DFT results

TiN (titanium nitride), partner: GaN(10-10), face: (1 1 1)
functional: r²SCAN
work of adhesion to GaN(10−10) by r2SCAN: 2.44 J/m²

GaP/GaAsP (P fraction 0.8125) heterojunction, (001) orientation, at the in-plane lattice constant of GaP
functional: HSE06 + SOC
electron barrier from the first layer into the second: -0.0111 eV
hole barrier from the first layer into the second: -0.165 eV
calculated first layer's gap: 2.22 eV
calculated second layer's gap: 2.04 eV

P213 CoSi(100) on Fm-3m KCl(100), fit 2
functional: r²SCAN+rVV10
remark: this method failed a lab check: work of separation
work of separation: 0.383 J/m²

RuP2(010)/CuGaSe2(103) heterointerface
functional: r²SCAN+rVV10 with HSE06 band edges
valence offset (film less substrate): -0.487 eV
conduction offset (film less substrate): -0.805 eV

P42/mnm IrO2(100) on Fd-3m MgAl2O4(110)
functional: r²SCAN+rVV10
shortest distance across: 1.86 Å
interface dipole: 0.797 eV

ScAl3(110) deposited on AlWO4(20-1)
functional: r²SCAN+rVV10
remark: this method failed a lab check: work of separation
work of separation: 1.90 J/m²

PrCd(111) deposited on LaBi(100)
functional: r²SCAN+rVV10
work of separation: 1.26 J/m²
shortest distance across: 2.94 Å
contact potential: -0.204 eV

P42/mnm RuO2(110) on P-3m1 Ge2Sb2Te5(0001)
functional: r²SCAN+rVV10 with HSE06 band edges
remark: this method failed a lab check: a barrier's change between two metals on one substrate
electron barrier: 0.357 eV
hole barrier: -0.0238 eV

ScPt3(111) deposited on AlAsO4(0001)
functional: r²SCAN+rVV10
remark: this method failed a lab check: work of separation
work of separation: 1.32 J/m²

Im-3m Na(110) on I4/m Hf5Te4(100), fit 2
functional: r²SCAN+rVV10
work of separation: 0.548 J/m²
shortest distance across: 3.07 Å
contact potential: -0.595 eV

Co2MnSi(110) deposited on LaMg(110)
functional: r²SCAN+rVV10
work of separation: 2.55 J/m²
shortest distance across: 2.60 Å
contact potential: 1.40 eV

Pt2Si(101) deposited on Bi2O2Te(101)
functional: r²SCAN+rVV10
shortest distance across: 2.69 Å
interface dipole: 1.25 eV